DFT results

Pd2Si (palladium silicide) (space group P-62m, hexagonal), cobalt diffusion by exchange with a vacancy, on the Pd sublattice, in a pair with one Pd vacancy by RPBE on r2SCAN geometries (remark: not checked against measurements) => solute–vacancy binding energy (positive = attractive) 0.09 eV
AlOs (space group Pm-3m, cubic), nickel diffusion by exchange with a vacancy, on the Os sublattice, in a pair with one Os vacancy by RPBE on r2SCAN geometries (remark: not checked against measurements) => solute–vacancy binding energy (positive = attractive) 0.16 eV